Simulation summary

[DFT-r2SCAN] magnesium at the Σ5 (210)[001] symmetric tilt grain boundary in fcc iridium, substituted for Ir where the boundary is most open, one solute atom per 0.83 nm² of grain boundary (remark: this method missed its lab check): E_seg vs. substitutional solute in bulk Ir (E_seg < 0: segregation favored) = -0.52 eV